According to MACE-MPA-0 (machine-learned potential), monoclinic ZrTiN₂O [Cm] (+0.8% uniaxial strain along [100]) has a volume of 11.4 A^3/atom.
According to mBJ, monoclinic Cd₂Zn₆S₇Se [Cm] (+1.5% biaxial strain in the (010) plane) has a calculated Eg (direct) of 2.781 eV.
According to PBE, tetragonal TiNb₂MoCo₈ [P4̄m2] has a volume of 12.4 A^3/atom.
According to MACE-MPA-0 (machine-learned potential), hexagonal W₂SeTe₃ [P6̄m2] (P3m1 order with 0% unlike pairs) (remark: doubtful: it includes the strain energy of another functional's geometry) has an energy relative to the P3m1 ordering with 7% unlike pairs of 4.808 meV atom⁻¹.
At the PBE level, trigonal K₃CuCr₂O₈ [P3̄m1] (on the lattice of K3NaCr2O8) (remark: doubtful) shows an electron band mass of 2.95 m_e.
According to r²SCAN, cubic VFeSb has a frequency of the lowest Γ-point optical mode (negative values denote imaginary frequencies) of 225.4 cm^-1.
According to PBEsol, rhombohedral LaYAl₂S₆ [R32] has a unit-cell edge length a of 6.674 Å, a unit cell dimension c of 15.14 Å, a density of 4.045 g cm⁻³, an average nearest-neighbor distance of 2.449 Å, a shortest center-to-vertex distance in the Y coordination polyhedron of 2.681 Å and a maximum first-shell bond length around yttrium of 2.681 Å.
At the LAK level, C14 TiFe₂ (remark: doubtful) shows a magnetic moment per atom of 1.13 Bohr magnetons per atom.
At the PBEsol level, rhombohedral TiAl₃O₆ [R3] shows an electronic DOS in a window of about ±0.2 eV centered on the Fermi energy of 0.482 states/eV per atom, a spin polarization near EF of 100 % and a largest on-site spin moment of 0.860 Bohr magnetons.
According to r²SCAN, monoclinic GeSi₃ [Cm] (remark: doubtful: it includes the strain energy of another functional's geometry) has an enthalpy of formation of 0.01 eV atom⁻¹.
According to PBEsol, Hg-1223 (HgBa₂Ca₂Cu₃O₈) (+1.6% uniaxial strain along [100]) (remark: doubtful) has an electronic DOS in a window of about ±0.4 eV centered on the Fermi energy of 0.152 states/eV per atom.
According to PBEsol, tetragonal Ba₂TiFeO₆ [P4/mmm] has a calculated energy gap of 0.00 eV.